Calculated properties

Formula & Space group & Method & Result \\
\hline
Y6Si2AsSe3 & C2/m, No. 12 & DFT-r2SCAN & Y 4d orbital occupancy per atom 2.0; Si 3p orbital occupancy per atom 3.3; Si 3p-band center vs. E_F (occupied states) -1.73 eV; As 4s orbital occupancy per atom 1.5; As 4s-band center vs. E_F (occupied states) -11.16 eV; As 4p orbital occupancy per atom 4.0 \\
Ni2Cu & P-3m1, No. 164 & DFT-r2SCAN & relative change in magnetic moment per unit volumetric strain, (dM/M)/(dV/V) 1.22; bulk modulus 197 GPa \\